DFT-HSE06 gives a complex of oxygen-site carbon and oxygen-site carbon in α-Al2O3 [R-3c] (charge 0, spin 1, about C1 symmetry, nucleus: Al with 3 O at 1.77 to 1.83 Å and 2 C at 1.94 to 1.98 Å, 1.94 Å from the atom with the most spin) (remark: the isotropic part lacks core polarization) a ²⁷Al isotropic hyperfine coupling constant of -0.28 MHz and a b(²⁷Al) = (A∥ − A_iso)/2 of 6.97 MHz.

DD-PBE0 on HSE06 geometries gives Al on Hf's site next to F on O's site in HfO2 [Pca21] (charge +1, spin 1/2, on the O site with 3 Hf at a mean 2.10 Å, about C1 symmetry, nucleus: Al with 5 O at 1.88 to 1.98 Å, part of the defect, 1.89 Å from the atom with the most spin) (remark: a lower, rearranged state exists; the electron may be partly the host's own; the isotropic part lacks core polarization) a ²⁷Al isotropic hyperfine coupling constant of -33.2 MHz and a b(²⁷Al) = (A∥ − A_iso)/2 of 0.74 MHz.

DFT-HSE06 gives Al on Zr's site next to interstitial F in monoclinic ZrO2 [P21/c] (charge -1, spin 1/2, about C1 symmetry, nucleus: Al with 5 O at 1.83 to 2.14 Å, part of the defect, 3.62 Å from the atom with the most spin) (remark: this charge is never the stable one; the isotropic part lacks core polarization) a ²⁷Al isotropic hyperfine coupling constant of -0.22 MHz and a b(²⁷Al) = (A∥ − A_iso)/2 of 0.31 MHz.

r2SCAN on HSE06 geometries gives a complex of a substitutional aluminum impurity and a substitutional gold impurity in c-Si (charge 0, spin 1, about C3v symmetry, nucleus: Al with 3 Si at 2.43 Å and 1 Au at 2.56 Å, part of the defect, 2.56 Å from the atom with the most spin) (remark: the ground state is unsure; the isotropic part lacks core polarization) a ²⁷Al isotropic hyperfine coupling constant of -9.81 MHz and a b(²⁷Al) = (A∥ − A_iso)/2 of -0.30 MHz.

r2SCAN on HSE06 geometries predicts that aluminum-site palladium in w-AlN (charge +2, spin 1/2, about Cs symmetry, nucleus: Al with 4 N at 1.86 to 1.94 Å, 3.14 Å from the atom with the most spin, mean of 4 alike) (remark: the isotropic part lacks core polarization) has a ²⁷Al isotropic hyperfine coupling constant of -6.24 MHz and a b(²⁷Al) = (A∥ − A_iso)/2 of 0.32 MHz.

DD-PBE0 on HSE06 geometries predicts that Al on Si's site next to Al on Si's site in Si2N2O [Cmc21] (charge +1, spin 3/2, about C1 symmetry, nucleus: Al with 1 O at 1.68 Å and 3 N at 1.80 to 1.90 Å, part of the defect, 1.86 Å from the atom with the most spin) (remark: the isotropic part lacks core polarization) has a ²⁷Al isotropic hyperfine coupling constant of -15.8 MHz and a b(²⁷Al) = (A∥ − A_iso)/2 of 0.26 MHz.

DFT-HSE06 predicts that Al on Ga's site next to Ti on Ga's site in beta-Ga2O3 [C2/m] (charge 0, spin 1/2, on the Ga site with 6 O at a mean 2.00 Å and the Ga site with 6 O at a mean 2.00 Å, about C1 symmetry, nucleus: Al with 6 O at 1.87 to 2.00 Å, part of the defect, 3.04 Å from the atom with the most spin) (remark: rough, as it's sensitive to the k-mesh; the isotropic part lacks core polarization) has a ²⁷Al isotropic hyperfine coupling constant of 23.7 MHz and a b(²⁷Al) = (A∥ − A_iso)/2 of 1.04 MHz.